Calculated properties

According to ωB97X-D3(BJ), gaseous Al(CH3CH(CH3)O)I2 has a dipole moment of 1.68 D.
At the r²SCAN level, a Zn atom (bonded to 4 O; 3.76 Å from the defect) at an O vacancy holding one H (charge +1; as H on metal; the missing O was bonded to 4 Zn; nearest metals Zn at 1.8 Å, Zn at 1.9 Å, Zn at 2.6 Å, Zn at 2.7 Å and Zn at 3.1 Å) in amorphous gallium zinc oxide with an atomic Ga:Zn ratio of 1:5 (remark: not checked against measurements; a learned potential made the glass; without the cell's charged background, about 0.2 eV higher per unit of positive charge; with the core hole its sign may differ) shows an initial-state Zn 1s binding-energy shift (relative to its element's mean in the defect-free film) of 0.23 eV and an initial-state Zn 1s binding-energy shift (relative to the same atom without the defect) of 0.06 eV.
At the DD-PBE0 on HSE06 geometries level, interstitial Mo in 4H-SiC (P63mc) (4H polytype, charge +3, spin 3/2, about C3v symmetry, nucleus: Si with 4 C at 1.88 to 1.91 Å, 3.69 Å from the atom with the most spin, mean of 3 alike) (remark: the ground state is unsure; the isotropic part lacks core polarization) shows an isotropic ²⁹Si hyperfine coupling a of -2.87 MHz and an axial ²⁹Si hyperfine coupling b (A∥ = a + 2b) of -0.59 MHz.
According to r²SCAN, a Ga atom (bonded to 4 O; 2.33 Å from the defect) at interstitial H (charge +1; as a hydroxyl; nearest metals Ga at 2.3 Å, Zn at 2.5 Å, Ga at 2.7 Å, In at 2.7 Å and Ga at 3.0 Å) in amorphous In-Ga-Zn oxide (In:Ga:Zn = 3:2:1) (remark: such values missed their lab check; a learned potential made the glass) has a quadrupole coupling C_Q of ⁷¹Ga of -16.2 MHz and a field-gradient asymmetry η of 0.77.
At the DD-PBE0 on HSE06 geometries level, a Cr–Zn defect pair (Cr_{i}–Zn_{Si}) in Si (charge -1, spin 5/2, about C3v symmetry, nucleus: Si with 4 Si at 2.32 to 2.36 Å, 4.83 Å from the atom with the most spin, mean of 3 alike) shows a net spin on the atom (in its Voronoi cell) of 0.025 electrons.
According to HSE, an Y–Nb defect pair (Y_{Hf}–Nb_{Hf}) in monoclinic HfO2 (P21/c, #14) (charge -1, spin 1/2, about C1 symmetry, nucleus: Hf with 7 O at 2.01 to 2.28 Å, 3.4 Å from the atom with the most spin) (remark: hardly checked against measurements for such a metal; the isotropic part lacks core polarization) has a principal ¹⁷⁷Hf hyperfine value (smallest in size) of 4.99 MHz, a principal ¹⁷⁷Hf hyperfine value (middle in size) of 5.69 MHz and a principal ¹⁷⁷Hf hyperfine value (largest in size) of 6.84 MHz.
At the r²SCAN on r²SCAN+rVV10 geometries level, the reaction Si-CH3 + HBr → Si-Br + CH4 of one molecule with one Si-CH3 bond in porous low-k organosilicate glass (SiCOH) with two methyl groups per three Si atoms (simulated as Si27C18O45H54) (mean over 3 typical bonds) (remark: the same calculation in r2SCAN+rVV10 missed its lab check on reaction energies; the glass is a bond-switching model) shows a reaction energy (from the free gas and the empty glass, with the by-product removed to the gas, negative if favourable) of -0.97 eV.
At the r²SCAN+rVV10 level, the reaction O-H* + O-POCl2* → (O)2POCl* + HCl (later ligand exchange; following O-H* + POCl3 → O-POCl2* + HCl; the grafted P is bonded to one O of the surface) on amorphous SiO2 with 4.1 OH per nm² (1.45 nm² cell) (remark: not checked against measurements; one patch of a glass that a learned potential made) shows a reaction energy (to the separated products) of 0.31 eV, a reaction energy (to the separated products, at the best site found) of 0.21 eV, a reaction energy (to the adsorbed products, before desorption) of 0.04 eV and a desorption energy of the gaseous product of 0.27 eV.
According to HSE06 on r²SCAN+rVV10 geometries, monolayer PbSnSeTe in the SnS structure (Sn, Te above, Pb, Se below) (relaxed from a polar start) (remark: not checked against measurements) has a computed band gap of 1.02 eV.
According to r²SCAN, polar orthorhombic (Pca21) ZrO2 with Mg on 3.12% of the cation sites and Mo on 3.12% of the cation sites (stress-free, one quasi-random Zr30MgMoO64 cell, uniform polarization reversal with the polar and spacer layers swapping roles) (remark: not checked against measurements; another path to the same state is lower) has a switching barrier of 56.4 meV per formula unit.
At the HSE level, a C–C defect pair (C_{O}–C_{O}) in monoclinic O2Zr (P21/c, #14) (charge -1, spin 1/2, on the O site with 4 Zr at a mean 2.21 Å and the O site with 3 Zr at a mean 2.09 Å, about C1 symmetry, nucleus: Zr with 6 O at 2.11 to 2.21 Å and 1 C at 2.41 Å, 2.95 Å from the atom with the most spin) (remark: this charge is never the stable one) shows a net spin on the atom (in its Voronoi cell) of 0.069 electrons, a net s spin on the atom (in its PAW sphere) of 0.010 electrons, a net p spin on the atom (in its PAW sphere) of 0.003 electrons, a net d spin on the atom (in its PAW sphere) of 0.041 electrons and a net f spin on the atom (in its PAW sphere) of 0.001 electrons.
According to r²SCAN, an O atom (bonded to 1 In, 2 Ga and 1 Zn; 3.92 Å from the defect) at an O vacancy holding one H (charge +1; as H on metal; the missing O was bonded to 3 In and 1 Zn; nearest metals In at 2.2 Å, In at 2.5 Å, Zn at 2.5 Å, In at 2.5 Å and In at 3.0 Å) in amorphous In-Ga-Zn oxide (In:Ga:Zn = 1:3:6) (remark: such values missed their lab check; a learned potential made the glass) has a quadrupole coupling C_Q of ¹⁷O of -1.49 MHz and a field-gradient asymmetry η of 0.74.
According to HSE, an O vacancy near the interface of amorphous ZrO2 on amorphous SiO2 (4.0 Å into the amorphous ZrO2 from interface 2, at a site bonded to 3 Zr, Fermi level at the VBM of amorphous ZrO2, against O2 molecules) (remark: one site in one model; a nearby site is lower; a lower state of another sort isn't counted; a lower structure may be missing; not checked against measurements) has a formation energy (charge +2) of -0.50 eV.
At the LAK on r²SCAN geometries level, an O atom (bonded to 2 In and 2 Zn at 1.99 to 2.32 Å) in amorphous In-Ga-Zn oxide (In:Ga:Zn = 1:1:2) (defect-free, quenched sample 7) (remark: such values missed their lab check; a learned potential made the glass) shows a quadrupole coupling C_Q of ¹⁷O of 1.61 MHz.
At the HSE level, a F–B defect pair (F_{O}–B_{Be}) in alpha-BeO (in its lowest form at each charge) (remark: not checked against measurements) shows a transition level above valence band (+1/0) of 6.17 eV, a pressure coefficient of the transition level's height above the valence band (+1/0) of 14 meV/GPa and a pressure coefficient of the transition level's depth below the conduction band (+1/0) of 36 meV/GPa.
According to RPBE//rev-vdW-DF2, the platinum film growth reaction Pt(PF3)4(g) + 4 O3(g) → Pt(s) + 4 POF3(g) + 4 O2(g) (remark: this method missed its lab check, putting depositions too far uphill) has an electronic reaction energy of -14.71 eV, a reaction free energy with each gas at 1 bar (200 °C) of -16.60 eV, a reaction free energy with each gas at 1 bar (300 °C) of -16.99 eV and a reaction free energy with each gas at 1 bar (400 °C) of -17.37 eV.
According to r²SCAN, an O atom (neighbours Ga at 1.84 Å (which has 4 O), Ga at 1.89 Å (4 O), Zn at 2.01 Å (5 O); 2.53 Å from the defect) at an O vacancy with one H 3.9 Å away (charge -1; as H on metal; the missing O was bonded to 2 In and 1 Ga; the metals nearest to the vacant site are In at 1.6 Å, In at 2.0 Å, In at 2.9 Å, In at 3.5 Å and Ga at 3.5 Å) in underdense amorphous InGaZnO4 of density 5.24 g/cm³ (remark: such values missed their lab check; a learned potential made the glass; metals trap two of the electrons, and in HSE06 such forms are almost never as stable as charge +1) has a quadrupole coupling C_Q of ¹⁷O of 4.70 MHz and a field-gradient asymmetry η of 0.42.
At the detailed balance with unit sticking on optB88-vdW//rev-vdW-DF2 level, CH3Br adsorbed on Si-terminated ZrSi2(021) (axes c < a < b) (remark: the same calculation in rev-vdW-DF2 missed its lab check on binding energies) shows a log10 of the desorption rate constant in s⁻¹ (200 °C) of 9.3, a log10 of the desorption rate constant in s⁻¹ (300 °C) of 10.3 and a log10 of the desorption rate constant in s⁻¹ (400 °C) of 10.9.
At the r²SCAN level, Rh substituting for Hf (Rh_{Hf}) in HfO4Zr (Pc, #7) (net spin 0 μB at charge -3 and 1 μB at charge -4, in a metastable form at charge -3) (remark: it has rearranged away from the named sites; one charge is never the lowest (negative U); such barriers missed their lab check, and real ones can be far lower) shows a classical capture barrier from the configuration-coordinate curves (electron capture at charge -3) of 0.10 eV.
According to binary-encounter-Bethe (BEB) theory on G0W0 levels//ωB97X-D3(BJ), gaseous ZrH (name: zirconium monohydride) (remark: not checked against measurements; a ground state's spin is unsure) has a peak total electron-impact ionization cross section of 8.27 Å² and an electron energy at the peak of the ionization cross section of 46 eV.
At the r²SCAN + T-matrix and Boltzmann transport level, Zn substituting for Ga (Zn_{Ga}) in alpha-Ga2O3 (charge +1, 2 unpaired electrons, no free-carrier scattering, 1e20 defects/cm³, averaged over directions) (remark: this method missed its lab check on dopants that give free carriers; the defect's scattering is probably a little low; leaves out scattering by the defect's spin or reorientation; the change in the bonds probably reaches beyond the atoms calculated; sensitive to a small gap between the defect's levels) shows a reduction of the lattice thermal conductivity at 300 K of 7.0 % and an added thermal resistivity at 300 K of 4.6 m K/kW.
At the rev-vdW-DF2 level, antimony replacing one silicon atom in the outermost layer of the (0001) surface of Ti5Si3 terminated by silicon and titanium (remark: this method missed its lab check on pure metals) shows a substitution energy (Sb taken from gaseous SbH3 minus 3/2 H2, Si returned to solid Si) of -2.05 eV and a segregation energy (from the like site 5.1 Å deep, negative if this site is favored) of -1.57 eV.
At the G0W0@ωB97X-D3(BJ)//ωB97X-D3(BJ) level, gaseous HfCp2F (name: bis(cyclopentadienyl)fluorohafnium) (remark: not checked against measurements) shows a binding energy of occupied level 19 (counted from the highest, with levels of like energy grouped) of 38.7 eV.
According to rev-vdW-DF2, SiH4 adsorbed on Si-terminated PtSi(011) (axes b < a < c) precovered with 4.4 PF3 per nm² (1.58 nm² cell) (remark: the layer rearranges into a lower form than its reference; the search may have missed a lower arrangement of the layer) has a longest Si-H bond length within the adsorbate of 1.50 Å.